Simulation summary

When CaCrO<sub>2</sub> (P4/mmm) is calculated with PET-OMat-S (machine-learned potential), the atomic volume is 13.0 Å^3/atom.

When O'3-NaNiO2 (C2/m) (-3.6% biaxial strain in the (001) plane, other dimensions held) is calculated with r2SCAN, the net magnetization is 0.25 μB/atom.

When L12 LaPd3 (Pm-3m) is calculated with r2SCAN+SOC, the elastic stiffness c44 is 49.95 GPa, the Poisson's ratio ν<sub>H</sub> in the Hill approximation is 0.322, the polycrystalline P-wave velocity is 4.221 km s⁻¹, the transverse elastic wave velocity in the polycrystal is 2.164 km s⁻¹ and the Θ<sub>D</sub> (elastic) is 272.7 K.

We ran SevenNet-0 (machine-learned potential) on Ta<sub>6</sub>O<sub>13</sub> (C2/m) ((001) plane strained biaxially by +0.8%) and found that its atomic volume is 13.9 Å^3/atom.

We ran PBEsol on Au<sub>3</sub>Ag<sub>5</sub>Sn<sub>8</sub> (Pm) and found that its mean bond length between the Ag site and its 8 nearest neighbours is 2.838 Å.

When ThRu<sub>2</sub>Ge<sub>2</sub> (I4/mmm) is calculated with PET-OMat-S (machine-learned potential), the atomic volume is 18.5 Å^3/atom.

We ran PBEsol on a nanosheet of GaTe and found that its ionization energy is 5.34 eV.

When a nanosheet of WSSe (strained -1% along both in-plane axes) is calculated with PBE, the E<sub>strain</sub> is 3.353 meV atom⁻¹ and the mean in-plane 2D stress (positive = tensile) is -1.659 N/m.

We ran PBEsol on tetragonal Al₁₂MoTaTi₂ (P4/mmm, tetragonal) and found that its electronic density of states near the Fermi level (within about 0.4 eV) is 0.349 states/eV per atom.

We ran PBE on AlNbC<sub>2</sub> (P3m1) (at the lattice parameters of AlVC<sub>2</sub>) and found that its electronic density of states near the Fermi level (within about 0.4 eV) is 0.191 states/eV per atom.

When Ga<sub>4</sub>TeSe<sub>2</sub>S (R3m) is calculated with LDA, the atomic volume is 24.4 Å^3/atom.

When LaB<sub>6</sub> (Pm-3m) (at 4 GPa) is calculated with MACE-MPA-0 (machine-learned potential), the lowest optical phonon frequency at Γ (imaginary shown as negative) is 171.7 cm-1.